First-principles data

RuO₄ (space group No. 15), ε_[100] = -1.5%, uniaxial / rev-vdW-DF2 / volume per atom 15 Å³/atom
RhPbF₆ (space group No. 166) / r²SCAN / formation energy from the elements -2.1 eV per atom
NiMnPd₆S₈ (space group No. 10), ε_[100] = -0.5%, uniaxial / r²SCAN / volume per atom 17 Å³/atom
Sn₂AgCu₃S₄Se₂ (space group No. 1) / PET-OMat-S (machine-learned potential) / formation energy from the elements -0.3 eV per atom
CoLi7 (space group Fm-3m) / HSE (remark: not the ground state; doubtful) / formation energy from the elements 0.1 eV per atom
PtMn₃ (space group No. 223), UUD spin structure / BLYP / density of states within about 0.2 eV of the Fermi energy 1.297 states/eV per atom / spin polarization around the Fermi energy 19.19 % / largest single-site spin moment (m_max) 2.292 Bohr magnetons [experiment: PtMn3 (cubic, Pm-3m): ordered moment = 3 μB (for Mn, 77 K)]
Zr₃HfSb₂As₂ (space group No. 156) / HSE / volume per atom 22 Å³/atom
Co₆ZrP₄ (space group No. 187), (10-10) biaxial strain, ε = +2.4% / MS0 / density of states within about 0.4 eV of the Fermi energy 0.681 states/eV per atom
Pt₄MnNb₅ (space group No. 123) / r²SCAN (remark: doubtful) / density of states within about 0.2 eV of the Fermi energy 0.804 states/eV per atom
Pt₂ZrSe₆ (space group No. 12), (001) biaxial strain, ε = +2.4% / r2SCAN+D3(BJ) / volume per atom 23 Å³/atom
Ni₅PdFeMn (space group No. 38) / MACE-MPA-0 (machine-learned potential) (remark: without LO-TO splitting) / ω_max(Γ) 267 cm-1
Zr₂STe₃ (space group No. 6) / r2SCAN+rVV10 / density of states within about 0.2 eV of the Fermi energy 0.136 states/eV per atom
Nb4Mn4Ni4Tl3Ga (space group P-43m) / DFT-LDA (remark: not the ground state) / density of states within about 0.4 eV of the Fermi energy 1.046 states/eV per atom / largest single-site spin moment (m_max) 0.000 Bohr magnetons
Pd₈Zr (space group No. 139) / GGA-PBEsol / B0 198 GPa
MnMoAs (space group No. 215), ε_[110] = +1.5%, uniaxial / HSE / calculated VBM–CBM gap 0.0 eV
Re₃SSe₅ (space group No. 8) / r2SCAN+rVV10 / formation energy from the elements -0.3 eV per atom
Al₁₀MgO₁₆ (space group No. 160), ε_[1-100] = -0.8%, uniaxial / PET-OMAD-S (machine-learned potential) / ΔE vs. the undeformed cell 0.575 meV/atom / longitudinal stress in uniaxial tension (+) or compression (−) -2.431 GPa
In2S3 (space group R-3c), +0.5% uniaxial strain along [11-20] / r²SCAN / electron effective mass m* 0.10 m_e
Ag4In3 (space group I4/mmm), at 5 GPa / GGA-PBEsol (remark: doubtful) / density of states within about 0.2 eV of the Fermi energy 0.261 states/eV per atom
NbSe₂ (space group No. 194), (0001) biaxial strain, ε = -2% / GFN1-xTB (tight binding) / density of states within about 0.4 eV of the Fermi energy 0.977 states/eV per atom / ΔE vs. the undeformed cell 4.498 meV/atom / avg. in-plane stress (+ = tension) -2.211 GPa
Zr₃N₂ (space group No. 167) / GGA-PBEsol / volume per atom 14 Å³/atom
VWMoMn (space group P42/mmc), -1% uniaxial strain along [001] / r²SCAN / volume per atom 14 Å³/atom
BAl₄As₄Sb (space group No. 119) / GGA-PBEsol / formation energy from the elements -0.1 eV per atom
Ba2SrP2O8 (space group R-3m) / GGA-PBEsol / formation energy from the elements -3.0 eV per atom